Calculated properties

Compound  Case  Method  Remark  Work function of the adsorbate-covered surface [eV]
clean C54 TiSi2(001) surface  intact adsorbed AlMe2(OiPr), coverage = 0.64/nm2  r²SCAN on r²SCAN+rVV10 geometries  the thin slab distorts; the surface is metastable, as it has a lower form; a bond of the surface opens  3.44
clean Mo(110) surface  intact adsorbed 3-hexyne, coverage = 0.89/nm2  r²SCAN on r²SCAN+rVV10 geometries  -  3.86